Computed values

At the r2SCAN meta-GGA level, tetragonal La$_{2}$TaIr$_{4}$Ge$_{3}$ (P$\bar{4}$m2, tetragonal) shows a calculated E$_{g}$ (with SOC) of 0.00 eV.
At the r2SCAN meta-GGA level, orthorhombic Ti$_{3}$CP (Cmcm, orthorhombic) shows a L* value of 76, a CIELAB red-green coordinate a* of 0.00, a CIE 1976 b* coordinate of 6 and a C* value in CIELAB color space of 6.
At the r2SCAN meta-GGA level, orthorhombic CaAu$_{10}$Bi (Pmmm, orthorhombic) shows a density of states at the Fermi energy including spin-orbit interaction of 0.40 per eV per atom.
At the HSE06 hybrid DFT level, cubic Li$_{6}$GeO$_{4}$Br$_{2}$ (F$\bar{4}$3m, cubic) shows a calculated smallest direct gap of 5.79 eV, a calculated E$_{g}$ (with SOC) of 5.66 eV and a calculated direct band gap with SOC of 5.66 eV.
According to r2SCAN meta-GGA, orthorhombic La$_{4}$Ni$_{3}$Au (Pmm2, orthorhombic) has an ε$_{1}$ at 633 nm of -2.0 and a dielectric loss factor ε″ at 633 nm wavelength of 20.
According to HSE06 hybrid DFT, triclinic Fe$_{2}$Ti$_{3}$W(PO$_{4}$)$_{6}$ (P1, triclinic) has a calculated band gap E$_{g}$ of 1.1 eV.
According to r2SCAN meta-GGA, monoclinic Mg$_{2}$Pd$_{3}$Pt$_{4}$ (C2/m, monoclinic) has an average interband contribution to Im(ε) in the 800–2500 nm range of 54.
At the r2SCAN meta-GGA level, cubic NbAl$_{12}$ (Im$\bar{3}$, cubic) shows a K$_{0}$ of 82 GPa.